{"compound": "reaction Ru(EtCp)(dmpd)* → Ru(CH3C(CH)CHC(CH2)CH3)(EtCp)* + H* on Ru(10-15) precovered with 1.2 dmpd per nm²", "system": "1.69 nm² cell, dmpd: 2,4-dimethylpentadienyl", "method": "rev-vdW-DF2", "C-H distance in the transition state (breaking bond) [Å]": 1.55, "magnitude of the transition state's imaginary frequency (rigid slab) [cm-1]": 854, "net Bader charge on the adsorbate in the transition state [e]": -0.58, "zero-point correction to the forward barrier [eV]": -0.11}
{"compound": "cyclo[CH2CH2CH2CHCH]_ads → cyclo[CH2CH2CHCHCH]_ads + H_ads at the iridium (100) surface", "method": "rev-vdW-DF2", "C-H distance in the transition state (breaking bond) [Å]": 1.49, "magnitude of the transition state's imaginary frequency (rigid slab) [cm-1]": 772, "net Bader charge on the adsorbate in the transition state [e]": -0.01, "zero-point correction to the forward barrier [eV]": -0.11}